First-principles data

crystal	symmetry	theory	calculated energy gap [eV]
Hf2ZrCu	P4/mmm	HSE06	0.00